[HSE06 (partly with r²SCAN force constants) + T-matrix] diamond cubic Si (Fd-3m), interstitial Au, charge +1 (remark: not checked against measurements; from a small supercell, whose images affect the defect strongly; rough, as an atom is too loosely held to be harmonic): first (lowest) phonon-scattering resonance frequency, from phase shifts, whether sharp or broad = 0.65 THz
[r²SCAN + T-matrix] wurtzite AlN, platinum atom occupying an aluminum lattice site, defect charge +1, spin magnetic moment 2 μB (remark: not checked against measurements; the defect's scattering is probably a little low; a charged defect's resonance can depend on the cell's size; leaves out scattering by the defect's spin or reorientation): first (lowest) phonon-scattering resonance frequency, from phase shifts, whether sharp or broad = 2.3 THz
[PBEsol (partly with r²SCAN force constants) + T-matrix] alpha-Al2O3 (R-3c), interstitial Zn, charge +2 (remark: not checked against measurements; the defect's scattering is probably a little low; a charged defect's resonance can depend on the cell's size): first (lowest) phonon-scattering resonance frequency, from phase shifts, whether sharp or broad = 4.2 THz
[r²SCAN + T-matrix] cubic diamond (C), oxygen substitutional, charge-neutral, N↑ − N↓ = 2 (remark: not checked against measurements; leaves out scattering by the defect's spin or reorientation): first (lowest) phonon-scattering resonance frequency, from phase shifts, whether sharp or broad = 13 THz
[HSE06 (partly with r²SCAN force constants) + T-matrix] zinc-blende AlAs (F-43m, No. 216), phosphorus in an interstitial position, charge state -1 (remark: not checked against measurements; the defect's scattering is probably a little low; a charged defect's resonance can depend on the cell's size; from a small supercell, whose images affect the defect strongly): first (lowest) phonon-scattering resonance frequency, from phase shifts, whether sharp or broad = 2.1 THz
[r²SCAN + T-matrix] zinc-blende GaAs, silicon in an interstitial position, charge state +2 (remark: not checked against measurements; the defect's scattering is probably a little low; a charged defect's resonance can depend on the cell's size): first (lowest) phonon-scattering resonance frequency, from phase shifts, whether sharp or broad = 3.7 THz
[PBEsol (partly with r²SCAN force constants) + T-matrix] 3C-SiC, nitrogen in an interstitial position, defect charge +1, spin magnetic moment 2 μB (remark: not checked against measurements; the defect's scattering is probably a little low; a charged defect's resonance can depend on the cell's size; leaves out scattering by the defect's spin or reorientation; from a small supercell, whose images affect the defect strongly): first (lowest) phonon-scattering resonance frequency, from phase shifts, whether sharp or broad = 4.7 THz
[PBEsol (partly with r²SCAN force constants) + T-matrix] rutile SnO2 (P42/mnm), As on O's site, charge +3, As relaxed off the site, like an interstitial beside a vacancy (remark: not checked against measurements; the defect's scattering is probably a little low; a charged defect's resonance can depend on the cell's size): first (lowest) phonon-scattering resonance frequency, from phase shifts, whether sharp or broad = 1.5 THz
[r²SCAN + T-matrix] B1 MgO, arsenic atom occupying an oxygen lattice site, electrically neutral, paramagnetic with 1 unpaired e⁻ (remark: not checked against measurements; leaves out scattering by the defect's spin or reorientation): first (lowest) phonon-scattering resonance frequency, from phase shifts, whether sharp or broad = 4.5 THz
[r²SCAN + T-matrix] GaInZnO4 (R3m, No. 160), tin atom occupying a gallium lattice site, ordered approximant, net defect charge +1 e (remark: not checked against measurements; the defect's scattering is probably a little low; a charged defect's resonance can depend on the cell's size; the real, disordered material conducts heat much less well): first (lowest) phonon-scattering resonance frequency, from phase shifts, whether sharp or broad = 4.1 THz
[r²SCAN + T-matrix] zinc-blende InAs, antimony atom occupying an indium lattice site, charge state +2 (remark: not checked against measurements; the defect's scattering is probably a little low; a charged defect's resonance can depend on the cell's size; the host's gap nearly or wholly closes in this functional): first (lowest) phonon-scattering resonance frequency, from phase shifts, whether sharp or broad = 2.3 THz
[HSE06 (partly with r²SCAN force constants) + T-matrix] zinc-blende ZnSe (F-43m, No. 216), carbon atom occupying a selenium lattice site, charge state -2 (remark: not checked against measurements; the defect's scattering is probably a little low; a charged defect's resonance can depend on the cell's size): first (lowest) phonon-scattering resonance frequency, from phase shifts, whether sharp or broad = 3.1 THz
[HSE06 (partly with r²SCAN force constants) + T-matrix] zinc-blende AlP (F-43m, No. 216), oxygen atom occupying a phosphorus lattice site, relaxed off-site O configuration, -1 charge state (remark: not checked against measurements; the defect's scattering is probably a little low; a charged defect's resonance can depend on the cell's size): first (lowest) phonon-scattering resonance frequency, from phase shifts, whether sharp or broad = 6.4 THz
[PBEsol (partly with r²SCAN force constants) + T-matrix] wurtzite GaN, nickel in an interstitial position, zero net charge (remark: not checked against measurements; rough, as an atom is too loosely held to be harmonic): first (lowest) phonon-scattering resonance frequency, from phase shifts, whether sharp or broad = 0.087 THz
[r²SCAN + T-matrix] beta-Si3N4, sodium atom occupying a silicon lattice site, charge state -3 (remark: not checked against measurements; the defect's scattering is probably a little low; a charged defect's resonance can depend on the cell's size; this method makes the pure crystal's conductivity far too high): first (lowest) phonon-scattering resonance frequency, from phase shifts, whether sharp or broad = 4.1 THz
[PBEsol (partly with r²SCAN force constants) + T-matrix] AlSb (F-43m), Si on Al's site, charge -1, Si relaxed off the site, like an interstitial beside a vacancy (remark: not checked against measurements; the defect's scattering is probably a little low; a charged defect's resonance can depend on the cell's size; from a small supercell, whose images affect the defect strongly): first (lowest) phonon-scattering resonance frequency, from phase shifts, whether sharp or broad = 1.2 THz
[r²SCAN + T-matrix] bixbyite In2O3 (Ia-3), Ni on In's site, S6-symmetric In site, charge -1, 2 unpaired electrons (remark: not checked against measurements; the defect's scattering is probably a little low; a charged defect's resonance can depend on the cell's size; leaves out scattering by the defect's spin or reorientation): first (lowest) phonon-scattering resonance frequency, from phase shifts, whether sharp or broad = 4.1 THz
[PBEsol (partly with r²SCAN force constants) + T-matrix] diamond-cubic Ge (Fd-3m), P on Ge's site, charge +1 (remark: not checked against measurements; the host's gap nearly or wholly closes in this functional): first (lowest) phonon-scattering resonance frequency, from phase shifts, whether sharp or broad = 3.3 THz
[HSE06 (partly with r²SCAN force constants) + T-matrix] B4 ZnO, bromine atom occupying an oxygen lattice site, charge state +1 (remark: not checked against measurements; the defect's scattering is probably a little low; a charged defect's resonance can depend on the cell's size): first (lowest) phonon-scattering resonance frequency, from phase shifts, whether sharp or broad = 2.2 THz
[r²SCAN + T-matrix] cubic InP (F-43m, No. 216), magnesium in an interstitial position, charge state +2 (remark: not checked against measurements; the defect's scattering is probably a little low; a charged defect's resonance can depend on the cell's size): first (lowest) phonon-scattering resonance frequency, from phase shifts, whether sharp or broad = 2.9 THz
[r²SCAN + T-matrix] zinc-blende GaP (F-43m), Hf on Ga's site, charge +1 (remark: not checked against measurements; the defect's scattering is probably a little low; a charged defect's resonance can depend on the cell's size): first (lowest) phonon-scattering resonance frequency, from phase shifts, whether sharp or broad = 2.1 THz
[PBEsol (partly with r²SCAN force constants) + T-matrix] c-BN, hafnium atom occupying a boron lattice site, charge state +1 (remark: not checked against measurements; the defect's scattering is probably a little low; a charged defect's resonance can depend on the cell's size; from a small supercell, whose images affect the defect strongly): first (lowest) phonon-scattering resonance frequency, from phase shifts, whether sharp or broad = 3.5 THz
[PBEsol (partly with r²SCAN force constants) + T-matrix] cubic BAs, iron in an interstitial position, defect charge +1, spin magnetic moment 3 μB (remark: not checked against measurements; leaves out scattering by the defect's spin or reorientation; rough, as its electronic state depends on the k-points; sensitive to a small gap between the defect's levels): first (lowest) phonon-scattering resonance frequency, from phase shifts, whether sharp or broad = 3.8 THz
[r²SCAN + T-matrix] α-Ga2O3 (R-3c), B on Ga's site, neutral, B relaxed off the site (remark: not checked against measurements; the change in the bonds probably reaches beyond the atoms calculated): first (lowest) phonon-scattering resonance frequency, from phase shifts, whether sharp or broad = 3.4 THz